First-principles data

Crystal & Space group & System & Functional & Remark & Result \\
\hline
AsGa$_4$NP$_2$ & Pm, #6 & - & GFN1-xTB (tight binding) & - & bulk modulus B$_0$ 69 GPa \\
NaCaTlSi & F-43m & - & PET-OMat-S (machine-learned potential) & - & polycrystalline P-wave velocity 3.095 km s⁻¹; shear sound speed (polycrystalline) 1.418 km s⁻¹; elastic Debye temperature θ$_D$ 162.0 K \\
Pt$_3$SnZn$_2$ & P$\bar{3}$m1, #164 & on the lattice of Co3Zn2Sn & PBEsol & - & electronic DOS in a window of about ±0.2 eV centered on the Fermi energy 0.330 states/eV per atom \\
MgZn3S2Se2 & Cmm2 & - & PBEsol & - & electron effective mass m* 0.15 m₀ \\
Cu$_3$Ta$_2$ & I4/mmm, #139 & - & PET-OMat-S (machine-learned potential) & - & lowest zone-center optical phonon frequency (negative if imaginary) 83.57 cm^-1 \\
GeSe$_3$Tl$_2$ & P$\bar{1}$, #2 & - & PET-OMAD-S (machine-learned potential) & - & heat of formation -0.33 eV atom⁻¹ \\
AlAu$_{10}$GaSr$_2$ & P$\bar{4}$m2, #115 & -3% uniaxial strain along [001] & PBEsol & - & electronic DOS in a window of about ±0.4 eV centered on the Fermi energy 0.341 states/eV per atom; axial stress under uniaxial loading (tensile positive) -5.086 GPa \\
Co$_9$InSn$_2$ & P4/mmm, #123 & - & PBEsol+DMFT & - & computed E$_g$ 0.00 eV \\
Al$_3$As$_4$In$_3$P$_2$ & P3m1, #156 & - & optB88-vdW & - & heat of formation -0.40 eV atom⁻¹ \\
CoMn$_4$Ni$_4$Pt & P4/m, #83 & +3% biaxial strain in the (001) plane & r²SCAN & not the ground state & electronic DOS in a window of about ±0.2 eV centered on the Fermi energy 0.434 states/eV per atom; spin polarization around the Fermi energy -24.61 %; largest on-site spin moment 3.702 μ_B \\
NiPd$_4$Se & C2/m, #12 & - & r²SCAN & - & avg. NN distance at the Ni site (14 neighbors) 2.871 Å \\
Al$_2$B$_6$Zn & P6/mmm, #191 & P6/mmm order with 42% unlike pairs & SevenNet-0 (machine-learned potential) & - & average volume per atom 8.8 Å3/atom \\
ordered Mg$_{0.5}$Zn$_{0.5}$O & Pna2$_1$, #33 & - & MACE-MPA-0 (machine-learned potential) & - & energy relative to the Pm ordering -2.167 meV per atom \\
Cu$_4$InZn & F$\bar{4}$3m, #216 & - & PET-OMat-S (machine-learned potential) & - & lowest zone-center optical phonon frequency (negative if imaginary) 54.18 cm^-1 \\
Cd$_5$Sc$_4$Zr & P4/mmm, #123 & - & TM & doubtful: the cell isn't fully relaxed & heat of formation -0.25 eV atom⁻¹ \\
Ni$_4$PtRh$_5$ & P3m1, #156 & - & r²SCAN & doubtful & average volume per atom 13.0 Å3/atom \\
InAl3As3P & Amm2 & +3% shear strain between [100] and [001] & PBE0 & - & computed E$_g$ 2.46 eV \\
Sc3Pd2Cu & P-3m1 & on the lattice of Sc3Au2Cu & r²SCAN & - & mean nearest-neighbour distance 2.888 Å; average first-shell bond length around the Pd site 3.019 Å \\
ZnScAlSe2Te2 & C2 & - & evGW@r2SCAN & - & computed E$_g$ 2.51 eV \\
Mo$_2$W$_5$ & R$\bar{3}$m, #166 & on the lattice of Ta2W5 & HISS & - & computed E$_g$ 0.00 eV \\
AgINi$_2$O$_6$ & R3, #146 & +2% biaxial strain in the (0001) plane, other dimensions held & HSE06 & not the ground state & mean nearest-neighbour distance 1.972 Å; shortest center-to-vertex distance in the Ni coordination polyhedron 2.043 Å; maximum first-shell bond length around nickel 2.241 Å \\
TlNbF8 & Amm2 & - & SevenNet-0 (machine-learned potential) & - & lowest zone-center optical phonon frequency (negative if imaginary) 23.96 cm^-1 \\
NaO$_5$PTi & C2/c, #15 & on the lattice of NaZrPO5 & HSE06 & - & mean nearest-neighbour distance 1.746 Å; avg. NN distance at the Ti site (6 neighbors) 2.025 Å \\
SbS2 & C2/m & +1.5% biaxial strain in the (001) plane & r2SCAN+D3(BJ) & - & average volume per atom 24.0 Å3/atom \\
Ge$_4$P$_4$Ru & P1, #1 & -1.5% uniaxial strain along [100] & MS2 & doubtful: the k-points may have missed a band edge, or a crossing of bands & hole effective mass (harmonic mean over directions) 1.265 m₀ \\
Cu$_5$Ru$_3$Ti$_8$ & P4mm, #99 & - & PBEsol & - & electronic DOS in a window of about ±0.4 eV centered on the Fermi energy 0.991 states/eV per atom; arithmetic mean of the Voigt and Reuss shear moduli 63.09 GPa; Young's modulus E in the Hill approximation 167.5 GPa; elastic constant C$_{11}$ 265.5 GPa; elastic constant C$_{12}$ 87.03 GPa; elastic constant C$_{13}$ 134.5 GPa \\
PbZn3Se3Te & Imm2 & - & r²SCAN & - & average volume per atom 26.9 Å3/atom \\
CCrN$_2$Ta$_2$ & I4/mmm, #139 & - & optB88-vdW & - & electronic DOS in a window of about ±0.2 eV centered on the Fermi energy 0.364 states/eV per atom; spin polarization around the Fermi energy 2.37 %; largest on-site spin moment 1.705 μ_B \\
Ti3Cu2Ga3 & P-62m & - & rev-vdW-DF2 & doubtful: it includes the strain energy of another functional's geometry & heat of formation -0.30 eV atom⁻¹ \\
BiGaGeSe & P3m1, #156 & - & rev-vdW-DF2 & - & lowest zone-center optical phonon frequency (negative if imaginary) 43.77 cm^-1 \\
As$_2$MnSe$_2$ & P$\bar{3}$m1, #164 & - & rev-vdW-DF2 & - & electronic DOS in a window of about ±0.2 eV centered on the Fermi energy 0.481 states/eV per atom; largest on-site spin moment 2.242 μ_B; MAE per atom (> 0 for easy axis) -0.085 meV per atom; E$_{MCA}$/V (easy axis positive) -0.660 MJ/m³; orbital moment m$_{orb}$ of the most strongly magnetic element 0.021 μ_B \\
FeO$_3$Y & Imma, #74 & - & BEEF-vdW & - & magnetic moment 0.75 Bohr magnetons per atom \\